Calculated properties

BiSbS3 (C2/m, #12) was studied in r2SCAN+rVV10, where its computed min. direct gap (incl. SOC) equals 0.95 eV.
InAuNiSc (F-43m, #216) was studied in r2SCAN, where its interband contribution to ε2 at 3 eV equals 12 and its interband contribution to ε2 at 5 eV equals 8.1.
BePdThSi2 (I-4m2, #119) was studied in r2SCAN, where its ΔEf equals -0.70 eV atom⁻¹.
Bi5Pd2Sr4 (P2/m, #10) was studied in r2SCAN+rVV10, where its Vzz(Pd) equals 8.88 ×10²¹ V/m², its electric field gradient asymmetry η at the palladium nucleus equals 0.20, its absolute value of the nuclear quadrupole coupling constant of palladium equals 142 MHz and its max. NQR freq. (Pd) equals 42.2 MHz.
C6H16F6N2OTi (P-1, #2) was studied in r2SCAN+rVV10, where its nitrogen 2p occupation number per atom equals 3.5, its occupied N 2p band centre relative to the VBM equals -5.97 eV, its hydrogen 1s occupation number per atom equals 0.6, its occupied H 1s band centre relative to the VBM equals -4.47 eV, its titanium 3d occupation number per atom equals 1.7 and its occupied Ti 3d band centre relative to the VBM equals -3.07 eV.
Within r2SCAN, Au2MgSrSi (I-4m2, #119) is found to have a Sr 4d PDOS at EF (states/eV/Sr atom) of 0.52, an Au 5d PDOS at EF (states/eV/Au atom) of 0.095 and a Si 3p PDOS at EF (states/eV/Si atom) of 0.68.
Within r2SCAN, ReInSr2N4 (P-1, #2) is found to have a band gap pressure coefficient of -43.1 meV/GPa, a computed dE_g/d ln V of 2.45 eV and an inverse volume compressibility of 56.8 GPa.
Within r2SCAN, Li10N3I (P-6m2) is found to have an energy separation ΔE to the next valence band of 0.21 eV.